Computed values

Within EV93, Ba2RuH6 (Fm-3m) is found to have a mean electronic relative permittivity of 4.161, a long-wavelength refractive index (mean over directions) of 2.040 and a birefringence (extraordinary less ordinary index) of 0.000.